trigonal MgLaNi2Si2 (P-3m1, #164) | SevenNet-l3i5 (machine-learned potential) (remark: without LO-TO splitting) | highest-frequency Γ mode without LO–TO splitting: 345 cm^-1
rhombohedral Y2Fe3Al (R-3m, #166), neutral interstitial O atom (O_i), 24-atom cell | DFT-r2SCAN | DOS near E_F (about ±0.4 eV): 0.880 states/eV per atom | DOS spin polarization near E_F: -39.85 % | net magnetic moment of the simulation cell (spin only): 22.3 μB | maximum site-projected spin moment: 2.639 μB
triclinic RaI4 (100) surface (P-1, #2), 17.4 Å film | DFT-r2SCAN (remark: doubtful: it includes the strain energy of another functional's geometry) | surface energy: 0.1 J/m²
orthorhombic ditantalum silicide (Pnma, #62) | HISS | DOS near E_F (about ±0.4 eV): 0.262 states/eV per atom
Al2SiO5 (Cmcm) | DFT-r2SCAN | E_f: -3.1 eV atom⁻¹ [measured: Al2SiO5 (sillimanite, Pnma): formation enthalpy = -2587.8 kJ/mol, or -3.3525 eV/atom (298 K)]
trigonal VMoC (11-20) surface (P3m1, #156), 7.4 Å film | optB88-vdW | DOS near E_F (about ±0.2 eV): 0.928 states/eV per atom
tetragonal SrSc4Ni5 (110) surface (P4/mmm, #123), 4.5 Å film | DFT-r2SCAN | DOS near E_F (about ±0.2 eV): 0.756 states/eV per atom
monoclinic Ba2CaSnTe4 (P2/m, #10), neutral Ca vacancy (V_Ca), 32-atom cell | DFT-HSE06 | computed largest eigenvalue gap in the neighborhood of the Fermi level: 2.116 eV | computed occupied-unoccupied gap: 0.000 eV
tetragonal MgZr3N4 (100) surface (I4/mmm, #139), 4.5 Å film | HISS | computed energy band gap: 0.0 eV
trigonal NaFeO6I (11-20) surface (P312, #149), 10.0 Å film | HISS | computed energy band gap: 1.8 eV
cubic Sr3Ru4Sn4 (I-43m, #217) | PET-OMat-S (machine-learned potential) | compression modulus: 77 GPa
Zr4GeC2As, (11-20) slab, about 8 Å thick, with Sc for the outermost Zr | DFT-HSE06 | WF: 3.2 eV
orthorhombic HfTi2SiO8 (010) surface (Cmm2, #35), 9.7 Å film | DFT-HSE06 | surface energy: 1.0 J/m²
RhSb (Pnma) | DFT-HSE06 | DOS near E_F (about ±0.2 eV): 0.296 states/eV per atom
CdBiSb (P1) | DFT-HSE06 | DOS near E_F (about ±0.4 eV): 0.336 states/eV per atom
Ti2TaCo3 (P4/mmm), Hf substituting for Ti, 1 in 8 | DFT-PBEsol | DOS near E_F (about ±0.4 eV): 1.051 states/eV per atom
tetragonal La3AuGa2 (110) surface (P4/mmm, #123), 5.3 Å film | rMS-RPBEl (remark: doubtful: it includes the strain energy of another functional's geometry) | surface energy: 0.7 J/m²
rhombohedral Zn2In2O5 (R3m, #160) | MACE-MPA-0 (machine-learned potential) | elastic constant C44: 45.74 GPa | VRH Poisson's ratio: 0.350 | longitudinal wave velocity of the polycrystalline aggregate: 5.675 km/s | polycrystalline shear wave velocity: 2.722 km/s | Θ_D (elastic): 382.8 K
YZn3 (Pnma), (001) surface, 5.0 Å film | DFT-r2SCAN | surface energy: 1.3 J/m²
orthorhombic Sr2GeTe4 (Ama2, #40), Sb dopant on a Te site (Sb_Te) (site 3 of 3), 1 in 16 | DFT-PBEsol | substitution energy E_sub: 1.4 eV
orthorhombic Pd7SnP2 (Fmmm, #69), Pt dopant on a Pd site (Pt_Pd) (12-fold site), 1 in 21 | SevenNet-l3i5 (machine-learned potential) | substitution energy E_sub: 0.2 eV
tetragonal Zr5TaIr2 (P-4m2, #115) | DFT-r2SCAN | cell volume per atom: 19 Å³/atom
cubic manganese aluminum (110) surface (Pm-3m, #221), 18.5 Å film | optB86b-vdW | total magnetic moment per atom: 1.2 μB per atom
trigonal Hf3TiSe5Te3 (P3m1, #156), Cl dopant on a Se site (Cl_Se) (site 5 of 5), 5% Cl | r²SCAN+D3(BJ) | a-axis lattice constant: 3.761 Å | cell parameter along the c axis: 25.68 Å | average of the 3 shortest interatomic distances from the doping site: 2.684 Å | ΔV/V (per-atom volumes): -0.475 %